First-principles data

AM05 run on La2Co3AgSi4 (C222) (remark: doubtful: it includes the strain energy of another functional's geometry) finished: energy of mixing from LaAg2Si2 and LaCo2Si2 in the I4/mmm structure = 80.57 meV/atom